antifluorite Na2S (Fm-3m), Na vacancy; r²SCAN with HSE06 band edges (remark: further charges may be stable); PL FWHM (300 K, electron capture, initial charge 0): 0.44 eV
HfI4 (C2/c), interstitial I; r²SCAN+rVV10 with HSE06 band edges; PL FWHM (300 K, electron capture, initial charge 0): 0.36 eV
low clinoenstatite magnesium metasilicate, Li-for-Mg substitution, on the 4e position, fractional coordinates 0.24, 0.01, 0.46; HSE06 hybrid DFT (remark: further charges may be stable); PL FWHM (300 K, electron capture, initial charge 0): 0.86 eV
monoclinic zirconium(IV) oxide (P2<sub>1</sub>/c), C-for-O substitution, on the 4e position, fractional coordinates 0.43, 0.17, 0.66; DD-RSH-CAM; emission FWHM at 300 K for hole capture in charge state +3: 0.92 eV
CuAu-I ordered InGaAs<sub>2</sub> (P-4m2), As-on-Ga antisite; r²SCAN+rVV10 with HSE06 band edges; emission FWHM at 300 K for hole capture in charge state 0: 0.19 eV
orthorhombic SrIn<sub>2</sub>Se<sub>4</sub> (Fddd), N-for-Se substitution, 32h position, fractional coordinates 0.01, 0.0, 0.16; r²SCAN+rVV10 with HSE06 band edges; PL FWHM (300 K, electron capture, initial charge 0): 0.46 eV
hexagonal Bi<sub>3</sub>(TeO<sub>6</sub>)(BO<sub>3</sub>) (P6<sub>3</sub>), F-for-O substitution, Wyckoff 6c, x = 0.21, y = 0.75, z = 0.34; r²SCAN with HSE06 band edges; emission FWHM at 300 K for hole capture in charge state -1: 0.66 eV
SrP2 (P21/c), C on P's site, site 4e at 0.16 0.69 0.33; r²SCAN with HSE06 band edges; emission FWHM at 300 K for hole capture in charge state -1: 0.37 eV
monoclinic Be<sub>2</sub>Ge<sub>2</sub>AsP<sub>3</sub> (C2), O-for-As substitution; r²SCAN with HSE06 band edges (remark: further charges may be stable); emission FWHM at 300 K for hole capture in charge state -1: 0.34 eV
orthorhombic Zr<sub>3</sub>O<sub>3</sub>N<sub>2</sub> (Cmcm), N monovacancy; r²SCAN with HSE06 band edges; emission FWHM at 300 K for hole capture in charge state +1: 0.55 eV
rhombohedral GaAlF<sub>6</sub> (R-3), Mg-for-Ga substitution; r²SCAN with HSE06 band edges (remark: further charges may be stable); PL FWHM (300 K, electron capture, initial charge 0): 0.91 eV
orthorhombic IrPTe (Pbca), S-for-P substitution; r²SCAN with HSE06 band edges; emission FWHM at 300 K for hole capture in charge state 0: 0.24 eV
monoclinic ErMoO<sub>4</sub>Cl (C2/m), H in an interstitial position; r²SCAN with HSE06 band edges; emission FWHM at 300 K for hole capture in charge state 0: 0.75 eV
Sr2PO3N (Pnma), Cl on O's site, site 8d at 0.23 0.53 0.33; r²SCAN with HSE06 band edges (remark: further charges may be stable); emission FWHM at 300 K for hole capture in charge state -1: 0.76 eV
Hf3ZrO8 (P-1), F on O's site, site 2i at 0.43 0.35 0.83; r²SCAN with HSE06 band edges (remark: further charges may be stable); emission FWHM at 300 K for hole capture in charge state 0: 0.59 eV
monoclinic MgZn<sub>7</sub>O<sub>8</sub> (Cm), Zn monovacancy, Wyckoff position 2a (0.09, 0, 0.67); r²SCAN with HSE06 band edges; PL FWHM (300 K, electron capture, initial charge -1): 0.46 eV